| Compound | Case | Theory | Remark | Stable charge state q at E$_F$ = E$_V$ (4H-SiC) [e] | q at E$_F$ = E$_{CBM}$ (4H-SiC) [e] |
|---|---|---|---|---|---|
| missing O atom near the interface of SiO$_2$ with 4H-SiC(1-100) | d = 2.6 Å from interface 2 into a-SiO$_2$, local coordination 2 × Si | HSE | one site in one model; shallow levels aren't counted | 2 | 0.00 |